Calculated properties

[r2SCAN meta-GGA] TiSi2 (Fddd), free-standing 2.98 nm thick (001) film, with a the shortest axis and c the longest, 14 atomic layers, with 5.1 F atoms/nm² adsorbed in an ordered layer on the top face, 300 K, current along [1-10] (remark: not checked against measurements): G_ball/W = 17.6 G₀/nm, Sharvin conductance per unit area = 0.458 ×10¹⁵ S/m², ballistic conductance per unit area relative to bulk = 0.737, (σ/τ)/(σ/τ)_bulk at equal constant τ = 0.561, ballistic conductance relative to the clean film along the same crystal direction = 0.977